1. HI(a) + F(a) → HF(a) + I(a) on Ru(0001): rev-vdW-DF2 (remark: not checked against measurements) reaction energy E_rxn, non-interacting separate adsorbates -1.63 eV